First-principles data

CuHg₂AlTe₄ (space group Pmn2₁)
functional: DFT-r2SCAN
G: 19 GPa
elastic modulus: 49 GPa